First-principles data

| crystal | symmetry | system | theory | remark | isotropic ¹⁷O HFCC [MHz] | ¹⁷O dipolar hyperfine coupling T (A∥ = a_iso + 2T) [MHz] | quadrupolar coupling constant χ of oxygen-17 [MHz] | spin-up minus spin-down electron count in the atom's Voronoi cell [electrons] |
|---|---|---|---|---|---|---|---|---|
| monoclinic hafnium oxide | - | W–Mg complex (W_Hf–Mg_Hf), charge +1, spin 1/2, about C1 symmetry, nucleus: O with 1 Mg at 2.01 Å and 2 Hf at 2.01 to 2.05 Å, 2.75 Å from the atom with the most spin | PBEsol on HSE06 geometries | this charge is never the stable one | -6.17 | -11.6 | 1.14 | 0.075 |
| α-alumina | R3̄c | Zn–Ge complex (Zn_Al–Ge_Al), charge +1, spin 1/2, about C1 symmetry, nucleus: O with 4 Al at 1.86 to 1.98 Å, 4.62 Å from the atom with the most spin | PBEsol on HSE06 geometries | - | -2.52 | -6.12 | 1.71 | 0.038 |